First-principles data

When MgSO4 (Cmcm) is measured, the refractive index is 1.56 (orthorhombic, at 589 nm, single value). At the HSE06+BSE level, MgSO4 [Cmcm] shows a binding energy of the lowest direct exciton of 1.405 eV and a refractive index at 589 nm with excitons of 1.666. At the PET-MAD-S 1.6 (machine-learned potential) level, NiAs-type ScTe [P6₃/mmc] (+1% uniaxial strain parallel to [11̄00]) shows a lowest optical phonon at the zone centre (negative if imaginary) of 118.3 cm⁻¹. According to PET-MAD-S 1.6 (machine-learned potential), Pb₄SSe₂Te [P4/mmm] has a bulk modulus of 45 GPa. At the r2SCAN level, ScTaO₄ [I4̄m2] (-2.25% uniaxial strain parallel to [001]) shows a calculated band gap of 3.13 eV.